a-Si₃N₄ surface bearing 4.3 NH₂ groups and 4.3 NH groups per nm², reaction [C2H5S2]* + Ru(tmm)(CO)3 → [C2H5S2]Ru(tmm)(CO)2* + CO (Ru(tmm)(CO)3 = tricarbonyl(trimethylenemethane)ruthenium) at a full inhibitor layer of 1,2-ethanedithiol (bound by ethanedithiol + NH2* → C2H5S2* + NH3; 3.4 per nm²), 1.16 nm² surface unit cell
functional: HSE06-D3(BJ)//r2SCAN+rVV10
remark: not checked against measurements; its edge-sharing tetrahedra may be unusually reactive; one patch of a glass that a learned potential made; the reference layer relaxed to a lower form; the slab has a lower form
reaction energy with the products still adsorbed, referenced to the separated reactants: 0.06 eV
reaction energy from the separated reactants to the separated products: 0.28 eV

W(110), with half a layer of O in threefold hollows (2×1), reaction Ru(EtCp)2 → C14H17Ru* + H* (by C-H scission, with the H going to the surface's O; Ru(EtCp)2 = bis(ethylcyclopentadienyl)ruthenium), 1.13 nm² cell
functional: r2SCAN+rVV10
q_B(reacting W, TS) from Bader charge analysis: 0.62 e
q_B(reacting O, TS) from Bader charge analysis: -1.17 e
q_B(reacting C, TS) from Bader charge analysis: -0.37 e
q_B(reacting H, TS) from Bader charge analysis: 0.10 e

clean Rh(111), MoF6 adsorbed, 0.99 nm² surface unit cell
functional: r2SCAN+rVV10
remark: r2SCAN+rVV10's magnetism here may be an artefact
μ_cell(after adsorption) − μ_cell(before adsorption), positive for the positive end outward: -0.44 e Å
work function change ΔΦ on adsorption: 0.78 eV
zero-point energy correction to the adsorption energy: -0.03 eV
entropy of adsorption in the harmonic approximation at 250 °C and 1 bar: -145 J/(mol K)

clean Ru(0001), inhibitor layer of (tert-butyl)(dimethylamino)dimethylsilane (bound by SiMe2(tBu)(NMe2) → SiC8H20N* + ½ H2), 1.57 nm² periodic slab, molecular surface concentration 0.6 nm⁻²
functional: r2SCAN+rVV10
surface coverage θ from the molecules' van der Waals radii: 0.31
maximum opening diameter: 7.6 angstrom
average height of each molecule's highest atom above the surface: 6.8 angstrom

amorphous SiO₂ with 4.1 OH per 100 Å² of surface, reaction Mo(CO)6 → Mo(CO)5* + CO at a full inhibitor layer of (dimethylamino)dimethyl(octyl)silane (bound by SiMe2(nOct)(NMe2) + H* → SiC10H23* + C2H7N; 2.8 per nm²), 1.45 nm² slab cell, gas phase at 10 Pa
functional: transition-state theory on rev-vdW-DF2//r2SCAN+rVV10
remark: not checked against measurements; a higher saddle may lie on the way; an unconfirmed saddle; one patch of a glass that a learned potential made; the slab has a lower form; with estimated vibrations
Arrhenius parameter E_a for the rate constant from the adsorbed state at 250 °C: 3.21 eV
common logarithm of the forward reaction rate coefficient (per second, from the adsorbed state) at 250 °C: -18.8
log k_b (base 10, backward reaction, s⁻¹) at 250 °C: 11.3
log10 of the reactive uptake coefficient at 250 °C: -30.0

H-passivated Si(110) with a single H bonded to every outermost Si atom, reaction Si-H* + HfCp(NMe2)3 → Si-Hf(NMe2)3* + CpH (HfCp(NMe2)3 = (cyclopentadienyl)tris(dimethylamido)hafnium), 1.25 nm² surface unit cell
functional: optB88-vdW//r2SCAN+rVV10
remark: not checked against measurements
reaction energy from the separated reactants to the separated products: 0.53 eV

TiN(111) with a full layer of O in the places of the next N, and H on one O in three, carrying the product of O-H* + MoO₂Br₂ → O-MoO₂Br* + HBr, H2 adsorbed, 0.93 nm² surface unit cell
functional: RPBE//r2SCAN+rVV10
remark: not checked against measurements; the reference surface relaxed to a lower form
adsorption energy for molecular (undissociated) adsorption, negative if favorable: 0.03 eV

amorphous HfO2 with 6.7 OH per nm², reaction HfCl4 → HfCl3* + Cl* at a full inhibitor layer of benzotriazole (bound by benzotriazole + OH* → C6H4N3* + H2O; 4.2 per nm²), less one molecule per cell,, 1.19 nm² cell
functional: r2SCAN+rVV10
remark: not checked against measurements; from a constrained structure, not a true saddle; one patch of a glass that a learned potential made; the top may be a constrained point on the way into the layer
E_TS − E(separated reactants): -0.32 eV
ΔE_TS, inhibited minus uninhibited surface, each at its best site: 1.95 eV